reduced-density amorphous SiO2, one triplet O2 molecule, guest in the most stable position of one cell, its centre 3.25 Å from the nearest atom of the empty glass, nearest guest–host pair O–O at 3.19 Å / r2SCAN on r2SCAN+rVV10 geometries (remark: not checked against measurements; the glass is a bond-switching model; the search can miss sites where the gas takes an electron or reacts) / E(host + dissolved gas) − E(host) − E(free gas): -0.10 eV
RuAl in Pm-3m, Ni on Al's site / PBEsol on r2SCAN geometries (remark: not checked against measurements) / defect formation energy of dissolved Ni, chemical potentials fixed by bulk Ni and bulk Al: 1.85 eV
an extra Co atom in amorphous Si3N4, charge +2, Fermi level at mid-gap, mean over cells' lowest sites / PBEsol on r2SCAN geometries (remark: not checked against measurements; a learned potential made the glass; the guest binds to a flaw of the glass in some cells) / E_sol vs. bulk Co: 2.93 eV / solution energy relative to a free Co atom: -2.89 eV
titanium disilicide in Fddd, germanium substitutional on titanium, chemical potentials bounded by the elemental phases or spontaneous vacancy formation, competing compounds not considered / optB86b-vdW on r2SCAN geometries (remark: not checked against measurements) / E_sol(Ge), Ti-rich, μ_Ge = E_bulk(Ge): 4.54 eV / E_sol(Ge), Si-rich, μ_Ge = E_bulk(Ge): 2.88 eV
scandium trialuminide in Pm-3m, magnesium substitutional on aluminum, chemical potentials bounded by the elemental phases or spontaneous vacancy formation, competing compounds not considered / PBEsol on r2SCAN geometries (remark: not checked against measurements) / E_sol(Mg), Al-rich, μ_Mg = E_bulk(Mg): 0.50 eV / E_sol(Mg), Sc-rich, μ_Mg = E_bulk(Mg): -0.13 eV
amorphous SiBCN with 8 at.% H (Si28B24N54C8H10 model), one Kr atom, most stable location in one simulation box, center-to-nearest-atom distance in undisturbed glass: 3.1 Å, shortest contact: Kr···H 3.17 Å / r2SCAN on r2SCAN+rVV10 geometries (remark: not checked against measurements; the glass is a bond-switching model; bonds of the glass change; counted from a lower form of the glass) / E(host + dissolved gas) − E(host) − E(free gas): 0.06 eV
tungsten in Im-3m, B–vacancy complex, B coordinated by 5 W, vacancy formation energy included, B from B2H6 releasing H2 / r2SCAN+rVV10 on rescaled r2SCAN geometries (remark: not checked against measurements) / heat of solution without zero-point correction: 2.98 eV / solution energy with zero-point vibrational energy (ZPVE) evaluated at the r2SCAN level: 2.60 eV
TiAlN2 in I41/amd, W on Al's site, an ordered alloy / optB86b-vdW on r2SCAN geometries (remark: not checked against measurements) / defect formation energy of dissolved W, chemical potentials fixed by bulk W and bulk Al: 1.44 eV
an extra Ag atom in amorphous W2N, relaxed from the largest voids, mean over sites / DFT-r2SCAN (remark: not checked against measurements; a learned potential made the glass; the glass settled further at some sites) / E_sol vs. bulk Ag: 1.43 eV
molybdenum monocarbide in P-6m2, cobalt substitutional on carbon / DFT-r2SCAN (remark: not checked against measurements) / Co impurity formation energy, referenced to bulk Co and diamond: 5.18 eV
interstitially incorporated Cu in amorphous GeO2, q = +2 e, Fermi level in mid-gap, arithmetic mean over the global-minimum sites of the cells / DFT-r2SCAN (remark: not checked against measurements; a learned potential made the glass) / E_sol vs. bulk Cu: 1.17 eV / solution energy relative to a free Cu atom: -2.73 eV
nickel monoaluminide in Pm-3m, sodium substitutional on nickel, chemical potentials bounded by the elemental phases or spontaneous vacancy formation, competing compounds not considered / optB86b-vdW on r2SCAN geometries (remark: not checked against measurements) / E_sol(Na), Ni-rich, μ_Na = E_bulk(Na): 3.23 eV / E_sol(Na), Al-rich, μ_Na = E_bulk(Na): 2.17 eV
Si32C16O48H32 supercell representing OSG (SiCOH) with one CH2 bridge per three oxygen bridges, one Cl2 molecule, most stable location in one simulation box, center-to-nearest-atom distance in undisturbed glass: 2.44 Å, shortest contact: Cl···H 2.62 Å / PBE0-D3(BJ) on r2SCAN+rVV10 geometries (remark: not checked against measurements; the glass is a bond-switching model; for the intact gas, which may also react with the glass) / E(host + dissolved gas) − E(host) − E(free gas): -0.46 eV
amorphous Si36F8O68 representing fluorosilicate glass (SiOF) with 7 at.% F, one Xe atom, most stable location in one simulation box, center-to-nearest-atom distance in undisturbed glass: 3.3 Å, shortest contact: Xe···F 3.36 Å / PBE0-D3(BJ) on r2SCAN+rVV10 geometries (remark: not checked against measurements; the glass is a bond-switching model) / E(host + dissolved gas) − E(host) − E(free gas): -0.35 eV
platinum in Fm-3m, carbon interstitial defect, lowest-energy site, C coordinated by 4 Pt, relative to C in diamond / PBEsol on rescaled r2SCAN geometries (remark: the same calculation in r2SCAN missed its lab check on heats of solution; run without spin, though r2SCAN would give the crystal moments) / heat of solution without zero-point correction: 1.91 eV
TiTaN2 in I41/amd, Al on N's site, an ordered alloy / RPBE on r2SCAN geometries (remark: not checked against measurements) / Al impurity formation energy, referenced to bulk Al and N2: 7.31 eV